Computed values

At the RPBE on rescaled r²SCAN geometries level, Ar_i diffusion in aluminium (Fm-3m) (in its equilibrium configuration Ar kicks out a host Al atom and occupies its site) (remark: not checked against measurements; the small cell strains the interstitial, raising its energy; the small cell strains the saddle, raising its energy; reaching this path from the most stable site may cost more) shows a migration barrier for 3D diffusion without ZPE correction of 0.75 eV and an energy barrier to diffusion in 3D with zero-point vibrational energy from r2SCAN of 0.74 eV. At the RPBE on rescaled r²SCAN geometries level, O migration by the interstitial mechanism in TiTaN2 (I41/amd) (on the way O takes a site of N and pushes that atom out) (remark: not checked against measurements; the real crystal is probably full of vacancies, unlike this ideal one) shows a migration barrier for 3D diffusion without ZPE correction of 1.20 eV and an energy barrier to diffusion in 3D with zero-point vibrational energy from r2SCAN of 1.17 eV. At the PBEsol on rescaled r²SCAN geometries level, S_i diffusion in Ni2Al3 (P-3m1) (in its equilibrium configuration S kicks out a host Ni atom and occupies its site) (remark: not checked against measurements; the lowest interstitial has a host atom off its site, which may take a high barrier to reach; in the undisturbed crystal it would dissolve less, bind to vacancies more strongly and perhaps move faster; reaching this path from the most stable site may cost more) shows a migration barrier for 3D diffusion without ZPE correction of 2.72 eV and an energy barrier to diffusion in 3D with zero-point vibrational energy from r2SCAN of 2.72 eV. According to r²SCAN, C_i diffusion in pentatitanium trisilicide (P63/mcm) (remark: not checked against measurements; a lower path may have been missed) has a migration barrier for 3D diffusion without ZPE correction of 3.87 eV and a migration energy for three-dimensional diffusion including zero-point energy of 3.85 eV. According to r²SCAN, C_i diffusion in niobium disilicide (P6222) (remark: not checked against measurements) has a migration barrier for 3D diffusion without ZPE correction of 1.19 eV and a migration energy for three-dimensional diffusion including zero-point energy of 1.17 eV. According to RPBE on rescaled r²SCAN geometries, O_i diffusion in zirconium monocarbide (Fm-3m) (in its equilibrium configuration O kicks out a host C atom and occupies its site) (remark: not checked against measurements; reaching this path from the most stable site may cost more) has a migration barrier for 3D diffusion without ZPE correction of 2.19 eV and an energy barrier to diffusion in 3D with zero-point vibrational energy from r2SCAN of 2.22 eV. At the r²SCAN+rVV10 on rescaled r²SCAN geometries level, N_i diffusion in tantalum disilicide (P6222) (remark: not checked against measurements; a lower path may have been missed) shows a migration barrier for 3D diffusion without ZPE correction of 1.18 eV and an energy barrier to diffusion in 3D with zero-point vibrational energy from r2SCAN of 1.14 eV.